Q: What does PBE+D3 give for ordered Cd0.25Zn0.75S in P3m1 (remark: doubtful: it includes the strain energy of another functional's geometry)?
A: The enthalpy of formation is -0.83 eV/atom.

Q: What does PBE give for InGaAl2P3As in Amm2 (Amm2 order with 50% unlike pairs)?
A: The enthalpy of formation is -0.43 eV/atom.

Task: estimate the SevenNet-0+D3(BJ) (machine-learned potential) result for ordered K1.5Na0.5TeO4 in P-3m1.
Answer: enthalpy of formation -1.50 eV/atom

Task: estimate the PBEsol result for ordered InAs0.5Sb0.5 in P-4m2.
Answer: enthalpy of formation -0.12 eV/atom

Q: What does PET-OMat-S (machine-learned potential) give for ordered ZrS0.75Se0.75Te0.5 in Pm (remark: doubtful: it includes the strain energy of another functional's geometry)?
A: The enthalpy of formation is -1.29 eV/atom.

Q: What does MACE-MPA-0 (machine-learned potential) give for Cs3Cl2I in P-6m2?
A: The enthalpy of formation is -1.90 eV/atom.

Task: estimate the PBEsol result for PtCo2NiSi4 in Pm (remark: doubtful: it includes the strain energy of another functional's geometry).
Answer: enthalpy of formation -0.66 eV/atom

Q: What does PBEsol give for PdNiP in P-62m?
A: The enthalpy of formation is -0.54 eV/atom.

Q: What does PBEsol give for TiSiC2 in P3m1?
A: The enthalpy of formation is -0.13 eV/atom.

Q: What does PET-OMAD-S (machine-learned potential) give for In3Ga2AlP6 in C222?
A: The enthalpy of formation is -0.31 eV/atom.

Task: estimate the r²SCAN result for NbW2Mo in P4mm (remark: doubtful: it includes the strain energy of another functional's geometry).
Answer: enthalpy of formation -0.07 eV/atom

Q: What does r²SCAN+D3(BJ) give for Mg3PAs in Pmm2?
A: The enthalpy of formation is -0.72 eV/atom.